First-principles data

| crystal | space group | system | method | remark | result |
|---|---|---|---|---|---|
| CSi7 | #115 | Si(C)×, supercell of 32 atoms | GFN1-xTB (tight binding) | - | density of states within about 0.4 eV of the Fermi energy 0.102 states/eV per atom |
| 2H-tungsten(IV) telluride | #194 | ultrathin sheet, thickness 1 layer | WC | - | calculated minimum direct energy gap 1.101 eV |
| L21 NbRu2Al(1 1 0) surface | - | 4.3 Å thick layer | r²SCAN+rVV10 | - | vacuum work function 4.61 eV |
| Al6C3N2 | #166 | O(N), 1 out of 6 | DFT-PBE | - | substitution energy E_sub -1.27 eV |
| PbSi5C6 | P3m1 | neutral C vacancy (site 1 of 6), 36-atom cell, from the pure elements | DFT (r2SCAN) | doubtful: it includes the strain energy of another functional's geometry | formation energy -1.91 eV |
| In2Ga3P2As3 | #8 | As(Ga)× (next to 2 As and 2 P), supercell of 30 atoms | DFT-PBEsol | - | average displacement of first-nearest-neighbor atoms away from the defect site 0.117 angstrom; maximum host-atom displacement 0.141 angstrom |
| Ag | Fm-3m | (111) surface, 9.4 Å film | DFT-PBE | - | density of states within about 0.2 eV of the Fermi energy 0.288 states/eV per atom |
| TiVSi4 | Amm2 | (010) surface, 5.2 Å film | DFT-PBEsol | - | density of states within about 0.2 eV of the Fermi energy 0.739 states/eV per atom |